DFT results

| crystal | space group | case | method | remark | result | expt. |
|---|---|---|---|---|---|---|
| HfNbN₂ | Pmmn, #59 | - | PBE+rVV10L | doubtful: it includes the strain energy of another functional's geometry | heat of formation -1.47 eV atom⁻¹ | - |
| HfSi5C4Ge2 | P3m1 | - | GGA-PBEsol | - | average volume per atom 13.9 Å^3/atom | - |
| CsInMoWO₈ | P3m1, #156 | - | RPBE | - | average volume per atom 23.3 Å^3/atom | - |
| Fe₂Pt₃CoNi₂ | Pmm2, #25 | - | SCAN | - | net magnetic moment μ 1.40 μB/atom | - |
| Ni₃Cu₃Al₂ | R3̄m, #166 | - | PET-OMat-S (machine-learned potential) | - | wavenumber of the lowest-lying optical phonon at the Brillouin zone centre (negative if imaginary) 98.23 cm⁻¹ | - |
| alpha-Sn | Fd-3m | - | PET-OMat-S (machine-learned potential) | - | HV (empirical estimate) 2.653 GPa; isotropic aggregate VP 3.272 km/s; polycrystalline transverse sound velocity 1.812 km/s; elastic-constant Debye temperature TD 180.6 K | Debye temperature = 210 K (gray, calorimetric, low-temperature limit); Sn (I41/amd): Knoop hardness = 7.1 kgf/mm² (100 g load, mechanically polished), transverse speed of sound = 1670 m/s, or 1.67 km/s (298 K, rolled); Sn (phase not stated): longitudinal speed of sound = 3.32 km/s (bulk (plate) velocity) |
| molybdenum mononitride | P6₃mc, #186 | 10 GPa, wurtzite starting geometry | PET-MAD-S 1.6 (machine-learned potential) | - | average volume per atom 11.3 Å^3/atom | - |
| MoRu2Al | Fm-3m | on the lattice of MoCo2Al | PET-OMat-S (machine-learned potential) | - | isotropic aggregate VP 7.309 km/s; polycrystalline transverse sound velocity 3.391 km/s; elastic-constant Debye temperature TD 486.8 K | - |
| 4H diamond (carbon) | - | - | GW (G0W0 from PBEsol) | - | theoretical band gap 5.82 eV | C (diamond, Fd-3m): band gap = 5.5 eV (300 K) |
| PdCuAl₂ | P3̄m1, #164 | same cell size and shape as AuCuAl₂ | GGA-PBEsol | without LO-TO splitting | ω_max(Γ) 250 cm⁻¹ | - |
| trigonal magnesium bismuthide | - | - | GGA-PBEsol | - | wavenumber of the lowest-lying optical phonon at the Brillouin zone centre (negative if imaginary) 52.58 cm⁻¹ | - |
| GaAl₂P₂As | Imm2, #44 | strained +4.5% in shear between [001] and [100] | r²SCAN | - | theoretical band gap 1.56 eV | - |
| K₂MgCrF₆ | I4/mmm, #139 | at 5 GPa | AM05 | - | maximum local spin moment 3.635 μB | - |
| PbFe₂TiO₆ | R3, #146 | - | GGA-PBE | doubtful | harmonic average of the effective mass of holes over crystal directions 1.977 m0 | - |
| InGaNAs | R3m, #160 | - | r²SCAN | - | theoretical density 5.979 g/cm3; mean nearest-neighbor separation 2.135 Å; cell parameter a 3.770 Å; c-axis length 18.52 Å; mean bond length between the N site and its 4 nearest neighbours 2.186 Å | - |
| HgZn₄S₃Se₂ | R3m, #160 | - | LAK | doubtful: it includes the strain energy of another functional's geometry | heat of formation -0.79 eV atom⁻¹ | - |